DFT results

## ferric oxide (Cm)
DFT (r2SCAN) results
density ρ: 4.85 g/cm³
energy above the lowest-energy combination of other phases: 78 meV/atom
E_coh per atom: 5.18 eV/atom
experiment: Fe2O3 (R-3c): density 5.12 g/cm³ (given as specific gravity); Fe2O3 (rhombohedral, R-3c): cohesive energy 4.97 eV per atom (atomization enthalpy at 298 K, thermochemical cycle)

## CaGa2N2 (calcium gallium nitride) (P6_3/mmc)
DFT (r2SCAN) results
density ρ: 5.23 g/cm³
energy above the lowest-energy combination of other phases: 9 meV/atom
E_coh per atom: 4.24 eV/atom

## LaCo4B4 (lanthanum cobalt boride) (P4_2/n)
DFT (PBE) results
density ρ: 7.21 g/cm³
energy above the lowest-energy combination of other phases: -2 meV/atom
E_coh per atom: 5.93 eV/atom
density of states at the Fermi level: 0.44 per eV per atom

## NdO(OH) (P2_1)
r²SCAN+rVV10 results
density ρ: 5.94 g/cm³
energy above the lowest-energy combination of other phases: -24 meV/atom
experiment: NdO(OH) (monoclinic, P21/m): density 5840 kg/m³